crystal; system; theory; remark; E_B(Hf 4f7/2) (adsorbate-free surface E_vac = 0, calibrated to one experimental line) [eV]
amorphous HfO2 with 6.7 OH groups/nm²; "surface Hf atom (bonded to 6 O, and to F of the adsorbate; 1.8 Å below the adsorbate-free surface's top heavy atom) beside intact adsorbed TiF4, adsorbed at an areal density of 0.84/nm²"; PBEsol ΔSCF on r²SCAN+rVV10 geometries; "its lab check passed, but had no case like this; one small patch, and a learned potential made the glass; partly dissociated, with a bond stretched by over 18%; its calibration, in a metal, may not carry over; a bond of the surface opens; less sure for a transition metal in a compound"; 20.82
amorphous SiO2 terminated with 2.1 OSiMe3 and 2.1 OH per nm²; Hf atom (bonded to 4 Cl, and to 2 O of the surface) of intact adsorbed HfCl4, adsorbed at an areal density of 0.69/nm²; r²SCAN ΔSCF on r²SCAN+rVV10 geometries; "its lab check passed, but had no case like this; one small patch, and a learned potential made the glass; the surface is metastable, as it has a lower form; its calibration, in a metal, may not carry over; less sure for a transition metal in a compound"; 22.16